formula; space group; system; theory; calculated smallest direct gap [eV]
YScIn₂N₄; I4̄m2; +3% biaxial strain parallel to (001); DFT (PBEsol); 1.421